DFT results

According to HSE06 (partly with r²SCAN force constants) + T-matrix and Boltzmann transport, a Gd-for-Si substitution (GdSi) in 3C-silicon carbide (F-43m) (charge -1, no free-carrier scattering, 1e20 defects/cm³) (remark: the same calculation in r2SCAN missed its lab check on dopants that give free carriers; the defect's scattering is probably a little low; from a small supercell, whose images affect the defect strongly) has a ⟨τ_ph-def⁻¹⟩ at 2 THz (IFC perturbation only) of 0.48 ns⁻¹, a ⟨τ_ph-def⁻¹⟩ at 3 THz (IFC perturbation only) of 3.0 ns⁻¹, a ⟨τ_ph-def⁻¹⟩ at 4 THz (IFC perturbation only) of 16 ns⁻¹, a ⟨τ_ph-def⁻¹⟩ at 6 THz (IFC perturbation only) of 300 ns⁻¹, a ⟨τ_ph-def⁻¹⟩ at 8 THz (IFC perturbation only) of 150 ns⁻¹ and a ⟨τ_ph-def⁻¹⟩ at 12 THz (IFC perturbation only) of 44 ns⁻¹.